Calculated properties

a single W adatom on W(110)
functional: r2SCAN+rVV10
remark: this method missed its lab check on barriers
Ed (hopping, easiest direction): 0.969 eV

gaseous MoCl4(OEt), name: tetrachloro(ethoxo)molybdenum
functional: ωB97M-V//ωB97X-D3(BJ)
remark: not checked against measurements
electron affinity (vertical): 3.21 eV
electron affinity (adiabatic): 3.77 eV
VDE (anion): 4.10 eV